First-principles data

slab model of the orthorhombic Pca21 HfO2 (011) surface (free-standing, 8 cation layers), c-axis polarization, 1 HCl added to each side of the slab, in-plane cell area 37 Å² by one-shot HSE06 on r2SCAN+rVV10 orbitals and geometries (remark: not checked against measurements; the bare film is only metastable; it may have no barrier to the lower form; sensitive to the arrangement of H; only metastable) => change in ionisation energy from the bare film (from the bulk band edge, mean of both faces) 2.02 eV
slab model of the orthorhombic Pca21 ZrO2 (011) surface (free-standing, 8 cation layers), P along c, adsorption of 1 OH⁻ on the P+ surface and 1 H⁺ on the P− surface per 38 Å² by one-shot HSE06 on r2SCAN+rVV10 orbitals and geometries (remark: not checked against measurements; the bare film is only metastable; sensitive to the arrangement of H) => change in ionisation energy from the bare film (from the bulk band edge, mean of both faces) 0.50 eV
freestanding (100)-oriented nonpolar Pbcn Hf0.5Zr0.5O2 thin film with a thickness of 6 cation layers, hkl relative to a 4.9 Å × 5.7 Å × 5.2 Å cell, alternating Hf and Zr cation planes, each surface covered with 1 H2O per 30 Å² cell by r2SCAN+rVV10 (remark: not checked against measurements; the bare film is only metastable; sensitive to the arrangement of H) => change in ionisation energy from the bare film (from the bulk band edge, mean of both faces) -0.76 eV